Simulation summary

compound	space group	system	functional	remark	result
BeGeP2	I-42d	+3% uniaxial strain along [001]	SCAN	-	volume 17.8 Å³/atom
Cu2SnS3	Cm, no. 8	-2% uniaxial strain parallel to [100]	SevenNet-l3i5 (machine-learned potential)	-	energy relative to the unstrained cell 1.351 meV/atom; uniaxial stress, positive in tension -1.030 GPa
Ta3Mo3N4	P4mm, no. 99	+1% uniaxial strain parallel to [110]	SevenNet-0 (machine-learned potential)	without LO-TO splitting	highest zone-center phonon 562 cm-1
SrAl2TiO6	I-42m, no. 121	-	SevenNet-l3i5 (machine-learned potential)	-	lowest optical phonon at the zone centre (negative if imaginary) -266.1 cm⁻¹
RbKAu2	Fm-3m, no. 225	-	MACE-MPA-0 (machine-learned potential)	-	lowest optical phonon at the zone centre (negative if imaginary) 23.65 cm⁻¹
In4PAs3	R3m, no. 160	-	PBEsol	-	bulk modulus 58 GPa
GaBNSb	P3m1, no. 156	-	PBEsol	-	volume 15.0 Å³/atom
ZrCoP	P-62m	-	revTPSS	-	calculated band gap 0.00 eV